Ba₂PaVO₆ (Fm-3m, cubic); r2SCAN; n(V 3d) per atom summed over filled states: 3.1; occupied V 3d band center relative to the valence band maximum: -2.20 eV; n(O 2p) per atom summed over filled states: 4.9; occupied O 2p band center relative to the valence band maximum: -4.01 eV
UO₂(H₂PO₂)₂·H₂O (P2₁/c, monoclinic); r²SCAN+rVV10; n(P 3p) per atom summed over filled states: 1.9; occupied P 3p band center relative to the valence band maximum: -4.79 eV; n(O 2p) per atom summed over filled states: 4.8; occupied O 2p band center relative to the valence band maximum: -2.36 eV